DFT results

aqueous reaction with reactants H₂O₂ and GeH(GeH₃)₂(SiH₃) and products H₂O and GeH(GeH₃)₂(OSiH₃), undissociated species, c = 1 mol/L, pure H2O as implicit solvent only by LC-ωPBE-D3(BJ)/SMD//B3LYP-D4 (remark: checked against only a few measurements) → ΔG at 25 °C -407.7 kJ mol⁻¹
the gas-phase dissociative electron attachment e⁻ + Mo(EtCp)(CO)2 → Mo(CO)2 + EtCp⁻ by r2SCAN-D4//ωB97X-D3(BJ) (remark: not checked against measurements; a ground state's spin is unsure) → minimum energy thermochemically required for the reaction at 0 K 2.62 eV